CrFe$_{4}$Co (F$\bar{4}$3m), in the unit cell of CrFe$_{4}$Pd / PET-OMat-S (machine-learned potential) / lowest optical phonon frequency at Γ (imaginary shown as negative) 79.56 cm⁻¹
Pt$_{2}$Zn$_{2}$Ga (P$\bar{3}$m1) / PBEsol / bulk elastic modulus 152 GPa
Pb$_{5}$Si$_{3}$ (Amm2) / r2SCAN (remark: without LO-TO splitting) / highest-frequency Γ mode without LO–TO splitting 446 cm⁻¹
YTiGe (P4/nmm), in the unit cell of YZrGe / r2SCAN / mean density of states in a window of roughly ±0.2 eV centred on E$_{F}$ 0.960 states/eV per atom
Ti$_{3}$Ir$_{2}$NiAl$_{3}$ (P$\bar{6}$2m), (0001) plane strained biaxially by +1.5% / MACE-MPA-0 (machine-learned potential) / strain-induced change in total energy 4.716 meV/atom / average in-plane stress (tensile positive) 3.357 GPa
Cd3HgS2Se2 (Pmm2) / PBEsol / bulk elastic modulus 56 GPa
CaPdZn$_{6}$ (P4/mmm) / MACE-MPA-0 (machine-learned potential) / ΔH$_{f}$ -0.2 eV atom⁻¹
NaPbIrH$_{6}$ (P3m1) / TM / volume per atom 11 Å³/atom